Simulation summary

1. α-cristobalite SiO2(101) with 4.9 single silanols per nm², N atom (in a molecule with no bond to the surface; bonded to 2 H and N; accepting an H bond from O) of intact adsorbed tBuNHNH2, coverage 0.61 per nm²: r2SCAN ΔSCF on r2SCAN+rVV10 geometries (remark: not checked against measurements) core-level N 1s binding-energy shift (relative to N bonded to 2 H and N in gaseous tBuNHNH2) 0.75 eV, initial-state part of the N 1s shift (relative to N bonded to 2 H and N in gaseous tBuNHNH2) 1.71 eV, final-state (screening) part of the N 1s shift (relative to N bonded to 2 H and N in gaseous tBuNHNH2) -0.96 eV
2. AlN(10-10) with 1 ML of OH on Al and 1 ML of H on N (1 ML = one per top-layer atom of that element), N atom (in C6H18N3Ti; bonded to 2 C and Ti; one of 3 alike) of the adsorbed product of the step O-H* + Ti(NMe2)4 → O-Ti(NMe2)3* + HNMe2, adsorption density 1.08 nm⁻²: PBEsol ΔSCF on r2SCAN+rVV10 geometries (remark: not checked against measurements; the surface is metastable, as it has a lower form; the product may have lower forms) ΔBE(N 1s) vs. N bonded to 2 C and Ti in Ti(NMe2)4(g) -0.06 eV
3. NH2- and NH-covered beta-phase Si3N4(0001) (6.0 and 6.0 per nm², respectively), N atom (in C9H17HfN2; bonded to 2 C and Hf; accepting an H bond from N; one of 2 alike) of the adsorbed product of the step N-H* + HfCp(NMe2)3 → N-Hf(C5H5)(NMe2)2* + HNMe2, adsorption density 0.67 nm⁻²: r2SCAN ΔSCF on r2SCAN+rVV10 geometries (remark: not checked against measurements; the product may have lower forms) N 1s CLS referenced to N bonded to 2 C and Hf in free CpHf(NMe2)3, average of 3 like atoms -0.88 eV, initial-state part of the N 1s shift relative to N bonded to 2 C and Hf in gaseous HfCp(NMe2)3, a mean over 3 such atoms -0.05 eV, ΔE_FS(N 1s) relative to N bonded to 2 C and Hf in gaseous HfCp(NMe2)3, mean over 3 such atoms -0.83 eV
4. diamond-cubic Ge (Fd-3m, No. 227), N-In pair (N(Ge)–In(Ge)), at the measured lattice, charge 0, atom: N with 3 Ge at 2.06 Å and 1 In at 2.34 Å, part of the defect: r2SCAN ΔSCF (remark: such values missed their lab check; one k-point can split like atoms by about 0.3 eV; less sure, as charge may have moved towards the hole) N 1s core-level shift with respect to N_Ge in the -1 charge state 1.13 eV, N 1s XPS shift due to final-state effects (referenced to nitrogen substituting for germanium in the -1 charge state) -0.21 eV